First-principles data

- phosphorus in place of silicon on the film side of the interface between amorphous Ti0.50(Si,Ge)0.50 and the underlying Si0.5Ge0.5 (site 3, surrounded by 7 Ti and 2 Si, sample 2): HSE06+SOC segregation energy from the bulk -1.24 eV, shift of the electron barrier 0.059 eV
- P for Si in plane 1 (site 5, with 1 Ti and 4 Si as neighbours) at a contact of amorphous Ti0.50Si0.50 on Si, wide sample 6: r²SCAN (VASP, relaxed) segregation energy from the bulk -0.44 eV, shift of the electron barrier -0.051 eV, volume added by the dopant -4.04 Å³
- B substituting for Si in atomic layer 1 of the interface between amorphous Ti0.50Si0.50 and Si (site 3, coordinated by 4 Ti and 2 Si, sample 14): r²SCAN (VASP, unrelaxed, k points: 4) segregation energy from the bulk -0.14 eV, shift of the electron barrier 0.06 eV
- B substituting for Si on the film side of the interface between Si and amorphous Hf0.50Si0.50 (sample 3, site 1, coordinated by 3 Hf and 2 Si): HSE06+SOC segregation energy from the bulk -0.32 eV, shift of the electron barrier 0.05 eV
- B for Ge in plane 2 (site 2, with 2 Ge and 2 Si as neighbours) at a contact of amorphous Ti0.62(Si,Ge)0.38 on Si0.5Ge0.5, sample 1: r²SCAN (VASP, unrelaxed, k points: 2) segregation energy from the bulk -0.05 eV, shift of the electron barrier 0.297 eV
- substitutional Ga on Si site 2 of plane 2, with 4 Si nearest neighbors, in sample 4 of an amorphous Ti0.33Si0.67 contact to Si: r²SCAN (VASP, unrelaxed, cutoff ev: 450, datasets: semicore, k points: 6) segregation energy from the bulk -0.43 eV, shift of the electron barrier 0.480 eV
- As for Si in plane 4 (site 1, with 4 Si as neighbours) at a contact of amorphous Ti0.50Si0.50 on Si, sample 3: r²SCAN (our DFT code, on VASP's structure) segregation energy from the bulk -0.05 eV, shift of the electron barrier -0.287 eV
- selenium dopant replacing germanium at site 3 of atomic plane 4 (coordinated by 1 Ge and 3 Si) at the interface between Si0.5Ge0.5 and amorphous Ti0.33(Si,Ge)0.67, sample 4: r²SCAN (our DFT code, on VASP's structure) segregation energy from the bulk -0.18 eV, shift of the electron barrier -0.386 eV
- As for Si in plane 3 (site 1, with 4 Si as neighbours) at a contact of amorphous Ti0.50(Si,Ge)0.50 on Si0.5Ge0.5, sample 23: HSE06+SOC segregation energy from the bulk -0.72 eV, shift of the electron barrier -0.710 eV
- Sn for Si in plane 3 (site 1, with 4 Si as neighbours) at a contact of amorphous Ti0.50Si0.50 on Si, sample 7: HSE06+SOC segregation energy from the bulk 0.16 eV, shift of the electron barrier -0.057 eV
- Ga for Si in the film (site 11, with 7 Ti and 2 Si as neighbours) at a contact of amorphous Ti0.50(Si,Ge)0.50 on Si0.5Ge0.5, sample 7: HSE06+SOC segregation energy from the bulk -0.35 eV, shift of the electron barrier 0.015 eV
- Sb substituting for Si on the film side of the interface between Si and amorphous Ti0.50Si0.50 (sample 4, site 1, coordinated by 1 Ti and 3 Si): HSE06 (VASP, unrelaxed, k points: 2, spin orbit: False) segregation energy from the bulk -0.77 eV, shift of the electron barrier -0.127 eV
- Ge-site Sb impurity in the amorphous overlayer of the Ti0.50(Si,Ge)0.50/Si0.5Ge0.5 contact (wide sample #4, site #6, neighbors Ti ×5, Ge ×1, Si ×1): r²SCAN (VASP, relaxed) segregation energy from the bulk -0.79 eV, shift of the electron barrier 0.004 eV, volume added by the dopant 4.71 Å³
- P for Si in plane 1 (site 1, with 1 Co and 3 Si as neighbours) at a contact of amorphous Co0.50Si0.50 on Si, sample 2: r²SCAN (VASP, relaxed) segregation energy from the bulk -0.92 eV, shift of the electron barrier -0.200 eV, volume added by the dopant 0.102 Å³